LAK + Boltzmann transport with a constant mean free path run on tetragonal BaRhGe3 (I4mm, No. 107), r2SCAN structure (remark: not checked against measurements) finished: transverse orbital magnetoresistance Δρ/ρ at Bλ = 100 T nm (averaged over three axes) = 0.97 %, transverse orbital magnetoresistance Δρ/ρ at Bλ = 1000 T nm (averaged over three axes) = 28 %, orbital magnetoresistance with field parallel to current (average of three axes, B times mean free path = 100 T nm) = 0.46 %, orbital magnetoresistance with field parallel to current (average of three axes, B times mean free path = 1000 T nm) = 12 %